DFT results

Ge3S2Se (P-3m1)
functional: r2SCAN
remark: without LO-TO splitting
highest optical phonon frequency at Γ: 254 cm-1

Cu₂InAlO₄ (C2/m)
functional: PBEsol
remark: doubtful
reciprocal of the direction-averaged inverse hole effective mass: 3.024 m_0

NbPtS4 (P2/m)
functional: PBE
DOS at the Fermi level: 0.686 states/eV per atom

Al₂PAs (R-3m)
functional: PBE
density of states within about 0.2 eV of the Fermi energy: 0.327 states/eV per atom
mean Fermi speed: 7.067 10⁵ m/s

CuGa (Pm-3m)
functional: PBEsol
remark: doubtful
calculated density: 8.145 g/cm3

Bi₃Sb₂Te₅ (R-3m), at 6 GPa
functional: r2SCAN
density of states within about 0.2 eV of the Fermi energy: 0.503 states/eV per atom

Ta₂WMoP₄ (Pmm2), -0.5% uniaxial strain along [100]
functional: SCAN
density of states within about 0.2 eV of the Fermi energy: 0.426 states/eV per atom

Ag₂PdO₂ (Immm), at 2 GPa
functional: WC
softest optical mode frequency at q = 0 (negative if unstable): 32.76 cm-1

TiN
functional: PBEsol
bulk modulus K: 299 GPa
measured: bulk modulus 288 GPa (rock salt (B1))

Ba₃Sn₂TiO₉ (P4/mmm), +0.8% biaxial strain in the (100) plane
functional: PBEsol
remark: doubtful
reciprocal of the direction-averaged inverse hole effective mass: 1.765 m_0

WZ AlAs
functional: PBEsol
static dielectric constant ε0: 12
measured: AlAs (zincblende, F-43m): static permittivity 10.06

NiAs-type PdSb, started as P63/mmc
functional: PBE
density of states within about 0.2 eV of the Fermi energy: 0.470 states/eV per atom
mean Fermi speed: 7.556 10⁵ m/s